Simulation summary

According to PBEsol ΔSCF on HSE06+D3(BJ) geometries, an Al atom (bonded to 5 O at 1.80 to 1.94 Å; 5.2 Å into the amorphous Al2O3 from the interface) in a stack of amorphous Al2O3 on the (001) surface of SnO (remark: atoms' shifts narrowly missed their lab check; one small model of the interface; the frozen core made Al's shifts 12% off in test molecules) has a core-level shift (CLS) of Al 2p from its mean binding energy at interior sites of the amorphous Al2O3 of 0.30 eV, an initial-state Al 2p core-level shift with respect to the average line position inside the a-Al2O3 of 0.35 eV and a screening contribution to the Al 2p binding energy shift relative to the average in the amorphous Al2O3 interior of -0.05 eV.

According to r2SCAN meta-GGA, the (100) surface of orthorhombic nickel monosilicide (NiSi) in No. 62 (MnP-type structure, axes b < a < c, 15.3 Å slab, cut between atomic planes 0.87 Å apart, with Ni outermost on one side and Si on the other, reconstructed in a cell of 5.56 × 6.69 Å, on the side cut with Si outermost, for the Si atom 0.14 Å below the outermost atom) (remark: r2SCAN probably overstates the clean faces' magnetism) has a partial charge from Bader analysis of 0.25 e and a nearest Si–Ni separation of 2.315 angstrom.

According to r2SCAN+rVV10, the band of the symmetric Si-H stretch of SiH2 bonded to Si (one mode per cell) at the reacting site after the step Si2H6(g) → Si2H5* + H* (at the two atoms of one dimer (bare Si and bare Ge)) on pristine Si(001)(2×1) (2.4 nm² cell) (remark: the product may have lower forms) has an average length of the stretching bonds of 1.484 angstrom and a bond-projected interatomic force constant in Cartesian coordinates of 16.7 eV/Å².

At the rev-vdW-DF2 level, the fragmentation of surface-bound Al(CH3)3 into surface-bound Al(CH3)2 and CH3 on the (0001) face of ruthenium initially covered by 5.9 CH3/nm² (1.02 nm² cell) (remark: this method missed its lab check on clean surfaces' barriers; the layer rearranges into a higher form than its reference, and a lower one may exist) shows a forward activation barrier from the adsorbed reactant of 0.32 eV and an energy of the activated complex relative to the reactant in the gas phase of -0.82 eV.

According to r2SCAN meta-GGA, an O atom (bonded to 1 Ga and 2 Zn; 3.30 Å from the defect) at an O vacancy (charge 0; the missing O was bonded to 2 Ga and 1 Zn; nearest metals Ga at 1.5 Å, Ga at 1.8 Å, Ga at 3.2 Å, Zn at 3.3 Å and Zn at 3.4 Å) in amorphous phase of In-Ga-Zn-O with 1:1:2 cation stoichiometry (remark: not checked against measurements; a learned potential made the glass; includes a lasting rearrangement of the glass; with the core hole its sign may differ) has an O 1s binding energy shift in the initial-state approximation, relative to the O mean in the pristine film of -0.14 eV and an initial-state contribution to the O 1s binding energy shift, referenced to the same atom with no defect present of -0.05 eV.

According to RPBE//rev-vdW-DF2, the step from cyclo[C(CHC)CHCHCHCH]* and O* (initial state) to cyclo[C(CC)CHCHCHCH]* and OH* (final state) on the Mo(110) facet (remark: not checked against measurements) has a reaction energy for separately adsorbed reactants and products of 0.95 eV.

At the PBE0-D3(BJ)/SMD//B3LYP-D4 level, aqueous Si–N cleavage of the Si(NH2)F2-N(SiH3)2 cluster model of SiN_x with water as the reactant and H3PO4 as the promoter (3 further explicit waters, etchant at 1 mol/L, associative path) (remark: this method missed its lab check) shows a ΔG of adduct intermediate IM4 with respect to the separate reactants at 25 °C of -22.7 kJ mol⁻¹, a TS5 Gibbs free energy w.r.t. reactants at infinite separation (H transfer, 25 °C) of 14.0 kJ mol⁻¹, a Gibbs energy change from the separated reactants to the fifth intermediate (adduct) at 25 °C of -7.3 kJ mol⁻¹, a free-energy change at 25 °C on going from the separated reactants to the sixth transition state (cleavage of the Si-N bond) of 16.9 kJ mol⁻¹ and a ΔGPC relative to isolated reactants (T = 25 °C) of -48.1 kJ mol⁻¹.

According to HSE06 on r2SCAN geometries, a Zn atom (bonded to 4 O and 1 H; to 4 O without the defect; 2.19 Å from the defect) at interstitial H (charge -1; as H on metal; nearest metals Zn at 1.7 Å, Ga at 1.8 Å, Zn at 2.2 Å, Ga at 2.9 Å and Ga at 3.1 Å) in low-density a-InGaZnO4 (ρ = 5.53 g/cm³) (remark: such values missed their lab check; a learned potential made the glass; usually not the lowest form at this charge) has a nuclear quadrupole coupling constant C_Q of ⁶⁷Zn of 9.2 MHz.

At the RPBE//r2SCAN+rVV10 level, the removal of one surface atom as H2O(g) on initially bare rutile SnO2(110) surface at HCl coverage of 1.6 nm⁻² (1.29 nm² cell) (remark: not checked against measurements; an upper bound; sensitive to the slab's thickness) shows a removal energy at the easiest site found, with any ligands taken from the surface of 3.92 eV.

At the r2SCAN+rVV10 level, bis(ethylbenzene)molybdenum adsorbed on a full inhibitor layer of 3-hexyne (bound by hexyne → C6H9* + ½ H2; 3.4 per nm²), less one molecule per cell, on bare tungsten(110) (1.48 nm² cell) (remark: not checked against measurements; a structure isn't fully relaxed) shows an adsorption energy for molecular (undissociated) adsorption, negative if favourable of -1.06 eV.

According to HSE06 ΔSCF on r2SCAN geometries, a carbon-on-oxygen substitution next to a carbon-on-oxygen substitution in α-quartz silica (charge 0, atom: C with 1 C at 1.39 Å and 2 Si at 1.86 to 1.89 Å, part of the defect) (remark: such values missed their lab check) has a C 1s core-level shift with respect to C_Si in the 0 charge state of -7.99 eV.

According to transition-state theory on HSE06-D3(BJ)//r2SCAN+rVV10, the reaction RuCpEt(CO)2 → Ru(C5H5)Et(CO)* + CO (RuCpEt(CO)2 = dicarbonyl(cyclopentadienyl)(ethyl)ruthenium) at a full inhibitor layer of acetylacetone (enol) (bound by Hacac + NH2* → C5H7O2* + NH3; 3.4 per nm²) on a-Si3N4 with 4.3 NH2/nm² and 4.3 NH/nm² (1.16 nm² cell, gas at 10 Pa) (remark: not checked against measurements; a structure isn't fully relaxed; from a constrained structure, not a true saddle; its edge-sharing tetrahedra may be unusually reactive; one patch of a glass that a learned potential made; the slab has a lower form; with estimated vibrations) has a log10 of the forward rate constant from the adsorbed state (s⁻¹) at 250 °C of -60.7.

According to DFT (PBEsol), W solute at the CSL-matched Mo(110)‖Ti(0001) interface (one solute atom per 1.05 nm², matched at 15:14 surface cells, rotated by 0.4°, Ti strained by 1.4% and -0.6%) (remark: the same calculation in r2SCAN missed its lab check; an idealized interface, with no sites tried inside the Ti; the partner has distorted; a lower, rearranged form isn't counted) has a change in Griffith work of interfacial separation per solute atom (Rice-Wang, negative if embrittling), solute on the titanium fracture surface of 3.05 eV.

According to HSE06 hybrid DFT, Cl on Se's site in As2Se3 in C2/m (on the 4i site with 3 As neighbours at a mean 2.62 Å) (remark: this method missed its lab check) has a most positive stable charge state of 1 e and a lower end of the stable charge-state range of -1 e.

At the r2SCAN-D4//PBE0-D3(BJ) level, gaseous PtO shows an energy of the broken-symmetry singlet relative to the triplet of 30.4 kJ/mol.

At the r2SCAN-D4/SMD//B3LYP-D4 level, the aqueous cleavage of the Ga-O bond of GaF2(H2O)-OGa(OH)2(H2O) (a cluster model of Ga2O3) by acid hydrolysis with H3O⁺ (3 further explicit waters, etchant at 1 mol/L, hydrolysis) (remark: this method missed its lab check; the metal has fewer neighbors than in many solids, so may react far more easily than its film; the metal may hold too few waters; ωB97M-V's barriers on metals are below measured ones; forms with a further bridge, which can be much lower, were left out) shows a ΔG‡(25 °C, largest rise from reactants or any earlier minimum) of 35.6 kJ mol⁻¹ and a log₁₀(k_TST/s⁻¹) per bond (25 °C, [etchant] = 1 M) of 6.6.